Calculated properties

Within DD-PBE0, interstitial N$_{2}$ in a-In$_{2}$O$_{3}$ (remark: a learned potential made the glass; not checked against measurements; a lower hop is often missed; one hop doesn't show how mobile it is; the sites that gave a value needn't be typical) is found to have a standard deviation over sites beside voids of the lowest single-hop barrier (charge 0, N2 moves to another place) of 0.55 eV.